Calculated properties

formula; symmetry; case; method; calculated band gap [eV]
ordered Ga0.5Al0.5N; Pmn2_1; (100) facet, 7.9 Å thick film; PBE+D3(BJ); 2.30